ScSbTe₃ (space group Pnma), (001) surface | r²SCAN+D4 | surface energy 0.1 J/m^2
BaAg₆Ge₂ (space group P4/mmm), (001) surface | r²SCAN+rVV10 | work function φ 2.1 eV
KCo₂N₂ (space group I4/mcm) | r²SCAN+rVV10 | ωp,b 2.73 eV | c-axis plasma frequency 0.11 eV | intraband plasma frequency maximised over crystal directions 2.73 eV
Pt₃AuBi₈ (space group R-3) | r2SCAN | shear modulus of elasticity 29 GPa | E 78 GPa
Fe₅Ni₃ (space group P4/mmm) | r2SCAN | spectral bandwidth of optical hyperbolicity 0.00 eV | chroma C* 1 | CIE 1976 lightness (L*) 81 | a* -1 | color coordinate b* 0.0 | smallest principal plasma frequency ħω_p 6.00 eV
Ba₂GdWO₆ (space group Fm-3m) | r2SCAN | bulk modulus B0 150 GPa
Zr4N3 (space group C2/m) | r2SCAN | shear modulus of elasticity 111 GPa | E 284 GPa
Ti₂WTc (space group Fm-3m) | r2SCAN | formation energy -0.2 eV atom⁻¹